DFT results

We ran r2SCAN+rVV10 with HSE06 band edges on the orthorhombic scandium aluminate (001)/cubic cesium hexachlorostannate (110) heterointerface and found that its VBO (ScAlO3 − Cs2SnCl6) is 1.05 eV and its CBO (ScAlO3 − Cs2SnCl6) is 3.67 eV.

We ran r2SCAN+rVV10 on Fm-3m Rh2P(110) on Fd-3m La2Hf2O7(110) and found that its minimum atom–atom distance between film and substrate is 2.09 Å and its interface dipole barrier is 1.51 eV.

When cubic YZn(100) on top of tetragonal CZTSe(001) is calculated with r2SCAN+rVV10, the minimum atom–atom distance between film and substrate is 2.71 Å and the interface dipole barrier is -1.83 eV.

We ran r²SCAN on tetragonal Mn6GeSi [P4/mmm] and found that its bulk modulus is 139 GPa.

When t-ZrO2(101) on top of orthorhombic Y3TaO7(110) is calculated with r2SCAN+rVV10, the work of separation per unit area is 3.14 J m-2, the minimum atom–atom distance between film and substrate is 2.01 Å and the interface dipole barrier is 0.411 eV.

We ran r2SCAN+rVV10 on Im-3m Nb(110) on Pbca HfO2(010), fit 2 (remark: this method failed a lab check: work of separation) and found that its work of separation per unit area is 2.77 J m-2.

We ran r²SCAN on a calcium monosilicide/germanium(110) Schottky contact and found that its areal energy density of the interface is -0.102 J m-2.

We ran r2SCAN+rVV10 with HSE06 band edges on hexagonal magnesium(0001) on cubic germanium(111) (remark: this method failed a lab check: a barrier's change between two metals on one substrate) and found that its Schottky barrier to the conduction band is 0.493 eV and its Schottky barrier to the valence band is 0.178 eV.

We ran a dielectric-dependent hybrid with spin–orbit coupling on β-Al1.25Ga0.75O3/β-Ga2O3, strained to β-AlGaO3 (−201) and found that its CBO (β-Ga2O3 − β-Al1.25Ga0.75O3) is -1.08 eV, its computed energy gap of β-Al1.25Ga0.75O3 is 6.65 eV and its computed energy gap of β-Ga2O3 is 5.24 eV.

When the half-Heusler niobium iron antimonide (110)/polar orthorhombic zirconia(110) heterointerface is calculated with r2SCAN+rVV10 with HSE06 band edges, the VBO (NbFeSb − ZrO2) is 3.42 eV and the CBO (NbFeSb − ZrO2) is -0.822 eV.

We ran r2SCAN+rVV10 on rhombohedral bismuth(01-12) on top of orthorhombic ruthenium diantimonide (110) (remark: this method failed a lab check: work of separation) and found that its work of separation per unit area is 0.617 J m-2.

We ran r2SCAN+rVV10 on cubic InAl3Sb4 [P-43m] and found that its formation energy from the elements is -0.22 eV/atom.

When a Hf3Co electrode on a-HfO2 is calculated with r2SCAN with HSE06 band edges (remark: a learned potential made the glass; doubtful), the Schottky barrier to the valence band is 4.37 eV.

When Pnma CaZrO3(001) on F-43m CdTe(110) is calculated with r2SCAN+rVV10 with HSE06 band edges, the VBO (CaZrO3 − CdTe) is -2.44 eV and the CBO (CaZrO3 − CdTe) is 1.90 eV.

We ran a dielectric-dependent hybrid with spin–orbit coupling on β-Al1.5In0.5O3/β-AlGaO3 on β-Ga2O3(010) and found that its CBO (β-AlGaO3 − β-Al1.5In0.5O3) is 0.270 eV, its computed energy gap of β-Al1.5In0.5O3 is 6.08 eV and its computed energy gap of β-AlGaO3 is 6.12 eV.

We ran r2SCAN+rVV10 with HSE06 band edges on P-43m Cu3NbSe4(110) on P-4m2 InGaSb2(100) [zincblende (110)] and found that its VBO (Cu3NbSe4 − InGaSb2) is -1.09 eV and its CBO (Cu3NbSe4 − InGaSb2) is 0.942 eV.

We ran r2SCAN+rVV10 on P63/mmc Na3As(0001) on Fm-3m Xe(111) and found that its work of separation per unit area is 0.123 J m-2, its minimum atom–atom distance between film and substrate is 3.47 Å and its interface dipole barrier is 0.153 eV.

We ran r2SCAN+rVV10 on rhombohedral RbTbSe2(0001) on top of hexagonal molybdenum disulfide (0001) and found that its work of separation per unit area is 0.302 J m-2, its minimum atom–atom distance between film and substrate is 3.39 Å and its interface dipole barrier is -2.71 eV.

We ran r2SCAN+rVV10 with HSE06 band edges on the tetragonal lanthanum oxychloride (001)/antifluorite potassium sulfide (110) heterointerface and found that its VBO (LaOCl − K2S) is -2.47 eV and its CBO (LaOCl − K2S) is -0.221 eV.

We ran r2SCAN+rVV10 on R-3m RbLaSe2(0001) on Pmn21 Cu3PSe4(010) and found that its work of separation per unit area is 0.250 J m-2, its minimum atom–atom distance between film and substrate is 3.39 Å and its interface dipole barrier is -2.16 eV.

When α-Al(111) on top of pyroxene-type BiGaO3(010) is calculated with r2SCAN+rVV10 (remark: this method failed a lab check: work of separation), the work of separation per unit area is 0.282 J m-2.

When Fm-3m PbSe(100) on I-4 Cu2ZnGeTe4(001) is calculated with r2SCAN+rVV10, the work of separation per unit area is 0.636 J m-2 and the minimum atom–atom distance between film and substrate is 2.43 Å.

When Al0.125Ga0.875As/gallium arsenide, strained to AlAs (001) is calculated with HSE06 with spin–orbit coupling, the CBO (GaAs − Al0.125Ga0.875As) is -0.0610 eV, the VBO (Al0.125Ga0.875As − GaAs) is -0.0770 eV, the computed energy gap of Al0.125Ga0.875As is 1.41 eV and the computed energy gap of GaAs is 1.27 eV.

We ran r2SCAN+rVV10 with HSE06 band edges on the orthorhombic Gd3GaO6(110)/apatite Ca5P3O12F(11-20) heterointerface (remark: 4f levels left out) and found that its VBO (Gd3GaO6 − Ca5P3O12F) is 1.08 eV and its CBO (Gd3GaO6 − Ca5P3O12F) is -1.14 eV.